First-principles data

Zr6PdIn (Pm-3) | r2SCAN | D(E) averaged from about 0.4 eV below to about 0.4 eV above EF 1.016 states/eV per atom
calcium silver sulfide CaAg₂S₂ (P3̄m1), (112̄0) slab, slab thickness = 10.3 Å | LDA | calculated lowest direct bandgap 0.844 eV
tantalum molybdenum nitride TaMoN (P4/nmm) | HSE12s | calculated band gap Eg 0.0 eV
Mg-Co-Sn compound MgCo₂Sn (P4/mmm), Sn-site Ga (Ga_{Sn}), 1 out of 8 | PBEsol | substitution energy -0.2 eV
tin mercury sulfide SnHgS₂ (P3̄m1), (112̄0) slab, slab thickness = 9.1 Å | r2SCAN | ionisation energy 5.3 eV
Ti3MnCr4 (Im-3m) | MACE-MPA-0 (machine-learned potential) | enthalpy of formation 0.1 eV atom⁻¹
Ga₇P₄Sb₃ (Cm), neutral Sb vacancy (V_{Sb}) (site 2 of 3), 42 atoms/cell | r2SCAN0 (remark: doubtful) | total spin magnetic moment of the cell 0.500 Bohr magnetons | largest on-site spin moment 0.072 Bohr magnetons
D022 niobium trialuminide, Nb-site As (As_{Nb}), 11.1% As doping | HSE12s | D(E) averaged from about 0.4 eV below to about 0.4 eV above EF 0.160 states/eV per atom
YSc5N6 (P4/mmm), neutral Y-on-Sc antisite (site 3 of 3), 48-atom cell | r2SCAN | calculated largest energy gap near the Fermi level 0.306 eV | calculated occupied-unoccupied gap 0.306 eV
zirconium tantalum tungsten carbide ZrTa₂WC₄ (R3m), (112̄0) slab, slab thickness = 4.7 Å | HSE03 | D(E) averaged from about 0.2 eV below to about 0.2 eV above EF 0.373 states/eV per atom
Ca2Ni3GaSi4 (C222) | HSE06 | D(E) averaged from about 0.4 eV below to about 0.4 eV above EF 0.301 states/eV per atom
potassium lithium zirconium telluride K₂Li₂ZrTe₄ (C222), Zr-site Nb (Nb_{Zr}), 1 out of 4 | HLE16 | calculated largest energy gap near the Fermi level 0.674 eV | calculated occupied-unoccupied gap 0.382 eV